| crystal | symmetry | case | theory | remark | result |
|---|---|---|---|---|---|
| molecule of N2 occupying an interstice in an amorphous oxide of In and Ga in the atomic ratio 1:1 | - | at a void-edge site hosting molecular N2 at q = 0, neither N coordinated to a metal, EF = EC, N2 gas reference | DFT-r2SCAN | a learned potential made the glass; not checked against measurements; without dispersion; one site in one model | defect formation energy E^f[X^q] for q = 0 1.04 eV |
| ZnGaInO4 | P2/m, No. 10 | (Hf_In + F_i) complex, Ga and Zn ordered in rows, charge 0, on the In site with 6 O at 2.17 to 2.23 Å, atom: Hf with 7 O at 2.12 to 2.31 Å and 1 F at 2.20 Å, part of the defect | PBEsol ΔSCF on r2SCAN geometries | such values missed their lab check, which had only other elements; the frozen core may make Hf's shifts 10 to 20% too large | Hf 4f BE shift referenced to the hafnium-on-gallium defect with charge +1 0.09 eV |
| gaseous CoH(CO)4 | - | name: tetracarbonylhydridocobalt | ωB97M-V//ωB97X-D3(BJ) | - | C 2p character of the excess-electron orbital in the rearranged anion 36 %; O 2p character of the excess-electron orbital in the rearranged anion 33 %; H 1s character of the excess-electron orbital in the rearranged anion 10 %; C 2s character of the excess-electron orbital in the rearranged anion 8 %; Co 3d character of the excess-electron orbital in the rearranged anion 8 %; fraction of the rearranged anion's excess-electron orbital lying outside the occupied free-atom shells 6 % |
| PhSH adsorbed on bare Cu2O(111) | - | undissociated, 0.81 molecules/nm² | r2SCAN+rVV10 | - | surface preparation energy (distortion to the adsorption geometry) 0.38 eV; E(adsorbate in adsorbed geometry) − E(relaxed free adsorbate) 0.02 eV; adsorbate-surface interaction energy E_int at the adsorbed geometry -2.20 eV; non-local dispersion part of the adsorption energy -0.51 eV |
| gas-phase dissociation SiI(OMe)⁻ → Si(OMe) + I⁻ | - | - | ωB97M-V//ωB97X-D3(BJ) | not checked against measurements | ΔE_diss(0 K) 0.96 eV |
| RuHfGe | P-62m, No. 189 | geometry optimized at the r²SCAN level | PBEsol + Boltzmann transport with a constant mean free path | the same calculation in r2SCAN missed its lab check; so anisotropic that a polycrystal's value can lie far from the mean | 295 K Hall concentration (unsigned, from the mean Hall coefficient) 0.745 ×10²² cm⁻³ |
| H/Si(110) (H-capped everywhere but the reacting site) | - | band of the Ge-H stretch of GeH bonded to Ge and two Si (one mode per cell) at the reacting site after the step SiH2Cl2(g) → SiHCl2* + H* (at two bonded surface atoms (bare Ge and bare Ge)), cell area 1.3 nm² | DFT-PBEsol | not checked against measurements; the product may have lower forms | absolute IR intensity A per cell (E-field perpendicular to the surface) 7.1 km/mol |
| In2O3(111) (bixbyite, hydroxylated, 3.4 bridging OH/nm²) | - | band of the bend of OH bonded to three In (the lower in wavenumber of 2 such; one mode per cell) at the reacting site before the step O-H* + MoO2Cl2 → O-MoO2Cl* + HCl, cell area 1.8 nm² | r2SCAN+rVV10 | such values missed their lab check in r2SCAN+rVV10 | harmonic normal-mode frequency 586 cm-1; harmonic wavenumber with deuterium substituted for hydrogen 437 cm-1 |
| quartz (SiO2) | P3_221, No. 154 | (N_O + P_Si) complex, charge -1, spin 1/2, about C1 symmetry, nucleus: P with 1 N at 1.56 Å and 3 O at 1.65 to 1.79 Å, part of the defect and with the most spin | PBEsol on HSE06 geometries | this charge is never the stable one; the isotropic part lacks core polarization; in a test radical the isotropic part was over 25% off the all-electron value | isotropic ³¹P hyperfine coupling constant 2628 MHz; ³¹P dipolar HFC A_dip (A∥ = A_iso + 2A_dip) 119 MHz |
| the gas-phase protolysis Ir(acac)(CO)2 + H2O2 → Ir(OOH)(CO)2 + Hacac | - | Hacac: acetylacetone (enol), acac: acetylacetonate | PW6B95-D3(BJ)//ωB97X-D3(BJ) | the same calculation in ωB97M-V missed its lab check on transition metals' reaction enthalpies | heat of reaction ΔH at 298 K 100.6 kJ/mol |
| clean (110) facet of W | - | reaction MoO2Cl2 → MoO2Cl2* (between the inhibitors) at a full inhibitor layer of butylphosphonic acid (bound by BuPO3H2 → PC4H10O3* + ½ H2; 5.4 per nm²), less one molecule per cell,, supercell area 1.48 nm², p_gas = 10 Pa | transition-state theory on rev-vdW-DF2//r2SCAN+rVV10 | not checked against measurements; from a constrained structure, not a true saddle; the adsorbed precursor is ionized, so this holds only at about one per cell; the inhibitors move aside, over an unknown barrier; the reference layer relaxed to a lower form; the top may be a constrained point on the way into the layer; with estimated vibrations | log10 of net reaction events per site per second at 250 °C, disregarding competing reactions 1.9; log10 of net reaction events per site per second at 400 °C, disregarding competing reactions 1.4; log10 of net reaction events per site per second at 550 °C, disregarding competing reactions 1.0 |
| gas-phase reaction Al(EtCp)(CH3)2 → AlH(CH3)2 + cyclo[C(CHCH3)CHCHCHCH] | - | - | PBE0-D3(BJ) | the same calculation in ωB97M-V missed its lab check | ΔH_rxn at 298 K 189.1 kJ/mol; entropy change of the reaction at 298 K and 1 bar 179 J/(mol K) |
| the reaction CH3NCH* → CH3N* + CH* on Si-terminated NbSi2(10-12) | - | - | rev-vdW-DF2 | not checked against measurements | surface reaction energy ΔE, each adsorbate in its own cell -1.03 eV |
| GaAs (F-43m) with 6.25% of the As atoms replaced by Si (1.4×10²¹ cm⁻³) | - | periodic charge-neutral doping, pristine r2SCAN lattice constants, SOC not included | DFT-r2SCAN | not checked against measurements | Fermi level position below the valence band maximum of the undoped host at the same hole concentration with a jellium background 0.346 eV |
| W(110)/a-HfO2/W(110) MIM structure with 6.2 added oxygen atoms per nm² | - | W atom (bonded to 3 O at 2.15 to 2.49 Å and 8 W at 2.64 to 3.39 Å; 0.3 Å outside the electrode's outer plane) in a stack | DFT-r2SCAN | one small model of the interface; the stack has a lower, rebuilt form | ground-state QTAIM charge of W 0.74 e |
| gas-phase reaction Sc(OEt)3 → ScH(OEt)2 + MeCHO | - | - | r2SCAN-D4//PBE0-D3(BJ) | not checked against measurements; the saddle lies below the separated products | one-step enthalpy of the transition state relative to the reactants at 298 K 148.2 kJ/mol |
| amorphous In-Ga-Zn oxide (In:Ga:Zn = 2:1:2) | - | Zn atom (bonded to 4 O at 1.94 to 2.08 Å) (the lower in coupling of 2 such), defect-free, quenched sample 1 | DFT-r2SCAN | such values missed their lab check; a learned potential made the glass | electric quadrupole interaction constant C_Q(⁶⁷Zn) 17.1 MHz; quadrupole asymmetry parameter η 0.37 |
| TiI3 bound to the Si-terminated (210) face of TiSi (unit cell with b < c < a) | - | - | detailed balance with unit sticking on r2SCAN+rVV10//rev-vdW-DF2 | the same calculation in rev-vdW-DF2 missed its lab check on binding energies | base-10 logarithm of the desorption rate constant in s⁻¹ at 200 °C -19.9; base-10 logarithm of the desorption rate constant in s⁻¹ at 300 °C -13.3; base-10 logarithm of the desorption rate constant in s⁻¹ at 400 °C -8.7 |
| HfF4(100) | - | ligand transfer F* + Hacac → acac* + HF, which hands acac to a top Hf atom (originally bonded to 6 F), 1.52 nm² surface cell | r2SCAN+rVV10 | - | product-state length of the new O-Hf bond 2.10 angstrom |
| slab model of the monoclinic HfO2 (100) surface (P21/c, free-standing, 6 cation layers) | - | both surfaces substituted, each with 1 × (3 O → 2 N) per 27 Å² | r2SCAN on r2SCAN+rVV10 geometries | not checked against measurements | surface energy γ (mean of both faces, relative to the crystal and free NH3 and H2O at 0 K) 4.99 J/m^2; total energy referenced to the monoclinic (P21/c) bulk crystal and isolated NH3 and H2O at T = 0 K 1411.0 meV per cation; ΔE_rxn for the bare film reacting with NH3 to release H2O, per 3 O exchanged for 2 N (negative = exothermic) 5.130 eV; size of the vacuum-level shift from one face to the other 0.11 eV |
| gaseous VCl3(SMe) | - | name: trichloro(methanethiolato)vanadium | ωB97X-D3(BJ) | - | ZPE 1.196 eV |
| bare NiAl(110) | - | inhibitor layer of aniline (bound by aniline → C6H6N* + ½ H2), 0.92 nm² cell, 1.1 molecules per nm² | r2SCAN+rVV10 | - | projected vdW area of the molecules per unit surface area, overlaps counted once 0.37; maximum opening diameter 5.4 angstrom; mean vertical distance from the surface to the molecules' topmost atoms 4.9 angstrom |
| the reaction TiHCl3* → TiCl3* + H* on Al-terminated γ-TiAl(110) | - | - | rev-vdW-DF2 | this method puts whole depositions too far uphill | surface reaction energy ΔE, each adsorbate in its own cell -0.01 eV |
| polar orthorhombic (Pca21) Hf0.5Zr0.5O2 with Er on 6.25% of the cation sites and compensating vacancies on 1.56% of the O sites | - | stress-free, one quasi-random Hf15Zr15Er2O63 cell | DFT-r2SCAN | not checked against measurements | unit-cell parameter a 5.277 angstrom; b lattice parameter 5.065 angstrom; unit-cell parameter c 5.105 angstrom |
| OH adsorbed on Ir(111), with a quarter layer of O in fcc hollows (2×2) | - | coverage 0.98 per nm², intact | r2SCAN+rVV10 | - | shortest O(adsorbate)-Ir(surface) bond length 1.95 angstrom; largest Δr(O–H) upon adsorption -0.005 angstrom |
| Ti2N | P4_2/mnm, No. 136 | O_i, in 1 bar H2O + 1 bar H2, provided no compound precipitates | RPBE on rescaled r2SCAN geometries | not checked against measurements; beyond the dilute limit, so only a formal value | log10 of the oxygen solubility (atoms per host atom) at 100 °C 15.1; log10 of the oxygen solubility (atoms per host atom) at 400 °C 7.4; log10 of the oxygen solubility (atoms per host atom) at 800 °C 4.0 |
| bulk ZnO (P63mc) in which hydrogen occupies 6.25% of the oxygen positions (impurity density 2.6×10²¹ cm⁻³) | - | ordered doping, neutral 3m-symmetry centers, lattice parameters constrained to undoped r2SCAN values, excluding spin-orbit coupling | HSE06 on r2SCAN geometries | this method missed its lab check; another form is close in energy, and other methods may prefer it | band-filling shift of the absorption edge for as many electrons in the rigid bands of the dopant-free host 1.999 eV; optical mass for the same number of electrons added to the frozen bands of the undoped host 0.550 mₑ; unscreened intraband plasma energy ħω_p of the dopant-free host with the Fermi level rigidly shifted to the same electron density 2.57 eV |
| ordered Sc0.125Al0.875N | Cm, No. 8 | Ru_i, alloy with an ordered atomic arrangement | r2SCAN with HSE06 band edges | a lower state may be missing; not converged with the cell's size; less sure for a partly filled d or f shell; the host's gap may be too narrow | (-/2-) charge transition level above the VBM 4.36 eV; (-/2-) charge transition level below the CBM 0.98 eV |
| hydrogen-passivated silicon (110) surface outside the reaction site | - | reaction Ge2H6(g) → GeH3* + GeH3* (dissociative adsorption; GeH3 goes to the Si atom and GeH3 to the Ge atom) at two bonded surface atoms (bare Si and bare Ge), 1.25 nm² surface cell | transition-state theory on r2SCAN+rVV10 | this method missed its lab check on barriers | log10(k/s⁻¹) from the adsorbed state at 800 °C 10.2; log10(k/s⁻¹) from the adsorbed state at 1000 °C 10.6 |
| F on O's site in amorphous In-Zn oxide (In:Zn = 1:1) | - | at an O site originally bonded to Zn at 1.92 Å, Zn at 1.96 Å, Zn at 2.04 Å, In at 2.21 Å | DFT-HSE06 | a learned potential made the glass; not checked against measurements; one site in one model; includes a lasting rearrangement of the glass | energy of the oxygen vacancy filling reaction with half a molecule of F2 (defect charge 0 unfilled and +1 filled, Fermi level at the conduction band minimum, negative if favoured) -4.89 eV; energy of the oxygen vacancy filling reaction with half a molecule of F2 (defect charge +2 unfilled and +1 filled, Fermi level at the conduction band minimum, negative if favoured) -4.05 eV |
| amorphous 1:3:2 indium-gallium-zinc oxide | - | O atom (bonded to 2 Ga and 1 Zn; 2.94 Å from the defect) at an O vacancy holding one H (charge -1; as H on metal; the missing O was bonded to 2 Ga and 1 Zn; nearest metals Zn at 1.2 Å, Ga at 1.8 Å, Ga at 2.2 Å, Zn at 3.1 Å and Zn at 3.6 Å) | DFT-r2SCAN | such values missed their lab check; a learned potential made the glass; metals trap two of the electrons, and in HSE06 such forms are almost never as stable as charge +1; includes a lasting rearrangement of the glass | C_Q (e²qQ/h) of ¹⁷O 4.33 MHz; quadrupole asymmetry parameter η 0.86 |
| OH adsorbed on the Rh(111) surface precovered with 9.9 × 10^14 O atoms/cm² | - | surface cell area 1.01 nm² | rev-vdW-DF2 | this method missed its lab check on clean surfaces; the layer rearranges into a higher form than its reference, and a lower one may exist; the search may have missed a lower arrangement of the layer | ΔE_form (ref. H2O(g) and H2(g)) 0.83 eV; adsorption energy penalty vs. the clean surface (positive = weaker binding) 0.84 eV |